ScInAl2O6 [R3], -1% equibiaxial strain in (0001) | PBE | calculated energy gap 3.65 eV
CuScF2Cl2 [P4mm] | PBE+D3(BJ) | ρ 3.630 g/cm^3 | ⟨dNN⟩ 2.247 Å | lattice constant a 3.536 Å | c-axis length 7.955 Å | mean Sc-site bond distance (CN = 4) 1.988 Å
Ga2AlSb3 [I-4m2] | PBE | V/N 30.3 A^3/atom
SnGa4Se7 [Pc], uniaxially strained by -1% along [001] | PET-OMAD-S (machine-learned potential) | strain energy Es 0.382 meV per atom | stress along the uniaxial loading direction (positive for tension) -0.464 GPa
C, sheet, +1% uniaxial strain in its plane, at right angles to a shortest lattice vector | GFN1-xTB (tight binding) | strain energy Es 2.788 meV per atom | in-plane uniaxial stress (+ tensile, − compressive) 3.403 N/m
Si2CGe [R3m] | PET-MAD-S 1.6 (machine-learned potential) | V/N 15.1 A^3/atom
rock-salt titanium(IV) carbide | PBE (remark: without LO-TO splitting) | highest Γ-point phonon frequency 513 1/cm
In2GaAlN4 [Cm] | PBE | hole effective mass (harmonic mean over directions) 0.263 m_0